Calculated properties

rev-vdW-DF2 predicts that the band of the Si-O stretch of OH bonded to Si (mixed with the motion of the slab's own bonds; bend of OH bonded to Si; the higher in wavenumber of 2 such; 2 modes per cell) at the reacting site after the step O-H* + SiMe3(NEt2) → O-SiMe2(NEt2)* + CH4 on low-cristobalite SiO2(101) (single-silanol coverage: 4.9 nm⁻²) (1.6 nm² cell) (remark: the product may have lower forms) has a mean bond distance of the stretching bonds of 1.632 Å.